Computed values

compound; symmetry; system; theory; remark; result
cubic Sc3AlO; Pm-3m; (111)-plane biaxial strain: -3%; MACE-MPA-0 (machine-learned potential); -; "E(ε) − E(0) 21.64 meV/atom; average in-plane stress (tensile positive) -7.125 GPa"
rhombohedral Mg2GaAl3O8; R3m; (10-10)-plane biaxial strain: -1.2%; SevenNet-l3i5 (machine-learned potential); -; "E(ε) − E(0) 3.138 meV/atom; average in-plane stress (tensile positive) -4.278 GPa"
rhombohedral ZnSnCl6; R-3; (0001)-plane biaxial strain: +1.5%; r²SCAN; -; "E(ε) − E(0) 1.107 meV/atom; average in-plane stress (tensile positive) 0.697 GPa"
monoclinic Cd3Be2STe4; Cm; strained +3% in shear between [010] and [100]; PET-OMAD-S (machine-learned potential); -; "E(ε) − E(0) 1.166 meV/atom; shearing stress (τ) 0.458 GPa"
rhombohedral Cu5Ge; R32; uniaxially strained by +0.75% along [11-20]; PET-OMat-S (machine-learned potential); -; "E(ε) − E(0) 0.167 meV/atom; uniaxial stress (tension positive) 0.623 GPa"
chalcopyrite CdSnAs2; I-42d; +2% strain along [100], no Poisson relaxation; optPBE-vdW; -; "E(ε) − E(0) 2.135 meV/atom; uniaxial stress (tension positive) 1.251 GPa"
K2TeBrCl5; I4mm; +2.4% uniaxial strain along [100], other dimensions held; r²SCAN; -; "E(ε) − E(0) 1.205 meV/atom; uniaxial stress (tension positive) 0.512 GPa"
moganite (SiO2); -; uniaxially strained by +3% along [100]; PBEsol; -; "E(ε) − E(0) 1.727 meV/atom; uniaxial stress (tension positive) 1.844 GPa"
tetragonal Fe5CoPd2Ni2; P4/mmm; (001)-plane biaxial strain: -2%; PET-OMat-S (machine-learned potential); -; "E(ε) − E(0) 2.391 meV/atom; average in-plane stress (tensile positive) -2.315 GPa"
PuGa; I4/mmm; +1.5% uniaxial strain along [110]; SevenNet-0 (machine-learned potential); doubtful; "E(ε) − E(0) 1.394 meV/atom; uniaxial stress (tension positive) 1.291 GPa"
monoclinic RbLi3S2; C2/m; (100)-plane biaxial strain: +2.25%; PET-MAD-S 1.6 (machine-learned potential); -; "E(ε) − E(0) 2.966 meV/atom; average in-plane stress (tensile positive) 0.990 GPa"
tetragonal BaLaMn2S5; P4/mmm; (001)-plane biaxial strain: +0.75%; MACE-MPA-0 (machine-learned potential); -; "E(ε) − E(0) 1.123 meV/atom; average in-plane stress (tensile positive) 1.048 GPa"
trigonal Ba3Mg2Cu2Bi4; P-3m1; (0001)-plane biaxial strain: +2%, cell clamped out of plane; r²SCAN; -; "E(ε) − E(0) 7.468 meV/atom; average in-plane stress (tensile positive) 1.892 GPa"
kesterite Cu2ZnGeS4; I-4; -3% uniaxial strain along [110]; LDA; -; "E(ε) − E(0) 5.638 meV/atom; uniaxial stress (tension positive) -3.311 GPa"
As4Se2S3; C2/c; -3.6% uniaxial strain along [100], other dimensions held; PET-MAD-S 1.6+D3(BJ) (machine-learned potential); -; "E(ε) − E(0) 6.444 meV/atom; uniaxial stress (tension positive) -2.418 GPa"
PtS; P42/mmc; +1.5% biaxial strain in the (001) plane; WC; -; "E(ε) − E(0) 3.842 meV/atom; average in-plane stress (tensile positive) 2.300 GPa"
triclinic Ag2CuPO4; P1; uniaxially strained by -0.8% along [001]; SevenNet-l3i5 (machine-learned potential); -; "E(ε) − E(0) 0.119 meV/atom; uniaxial stress (tension positive) -0.359 GPa"
rhombohedral Ca2AuO2I; R-3m; (10-10)-plane biaxial strain: -0.75%; LDA; -; "E(ε) − E(0) 0.849 meV/atom; average in-plane stress (tensile positive) -0.857 GPa"
rhombohedral Ga2Al2BAs5; R3m; uniaxially strained by -1.2% along [0001]; r²SCAN; -; "E(ε) − E(0) 1.545 meV/atom; uniaxial stress (tension positive) -1.973 GPa"
rhombohedral OsTlBr6; R-3m; uniaxially strained by -1.5% along [11-20]; SevenNet-0 (machine-learned potential); -; "E(ε) − E(0) 0.090 meV/atom; uniaxial stress (tension positive) -0.051 GPa"
Ti4CN3; Cmmm; +1.6% uniaxial strain along [010]; GFN1-xTB (tight binding); -; "E(ε) − E(0) 2.123 meV/atom; uniaxial stress (tension positive) 4.223 GPa"
orthorhombic ZrIrCo; Imma; (010)-plane biaxial strain: -1.5%, cell clamped out of plane; PET-OMat-S (machine-learned potential); -; "E(ε) − E(0) 10.54 meV/atom; average in-plane stress (tensile positive) -7.596 GPa"
rhombohedral Ga5Al2P3Sb4; R3m; (0001)-plane biaxial strain: +2%; PBEsol; -; "E(ε) − E(0) 7.830 meV/atom; average in-plane stress (tensile positive) 2.521 GPa"
trigonal SiSn; P-3m1; uniaxially strained by +2% along [11-20]; r²SCAN; -; "E(ε) − E(0) 3.629 meV/atom; uniaxial stress (tension positive) 2.127 GPa"
trigonal Co4Pd3Ni3; P3m1; uniaxially strained by +2% along [11-20]; EAM (force field); -; "E(ε) − E(0) 2.158 meV/atom; uniaxial stress (tension positive) 2.666 GPa"
tetragonal HfZrPt2Pd4; P4/mmm; (110)-plane biaxial strain: -1.6%; PBEsol; -; "E(ε) − E(0) 8.466 meV/atom; average in-plane stress (tensile positive) -5.612 GPa"
tetragonal PbSn2Mg2Te5; I4mm; +3% strain along [110], no Poisson relaxation; LDA; -; "E(ε) − E(0) 9.708 meV/atom; uniaxial stress (tension positive) 3.321 GPa"
monoclinic SnS; P21/m; (010)-plane biaxial strain: -1.5%; r²SCAN; -; "E(ε) − E(0) 1.760 meV/atom; average in-plane stress (tensile positive) -0.714 GPa"
Zr2PdCu; P4/mmm; -1% uniaxial strain along [110]; EAM (force field); doubtful: it relaxed to a cell whose proportions differ from the given one's by over 8%; "E(ε) − E(0) 0.245 meV/atom; uniaxial stress (tension positive) -0.618 GPa"
U2Pt2Sn; P4/mbm; +4.5% shear strain between [100] and [001]; CHGNet 0.3.0 (machine-learned potential); -; "E(ε) − E(0) 1.331 meV/atom; shearing stress (τ) 0.418 GPa"
As2Se3; -; sheet, +2.4% biaxial strain in its plane; MACE-MPA-0 (machine-learned potential); -; "E(ε) − E(0) 5.233 meV/atom; mean in-plane 2D stress (positive = tensile) 0.858 N/m"
kawazulite (Bi2Te2Se); -; uniaxially strained by +4.5% along [11-20]; rVV10; -; "E(ε) − E(0) 9.671 meV/atom; uniaxial stress (tension positive) 2.012 GPa"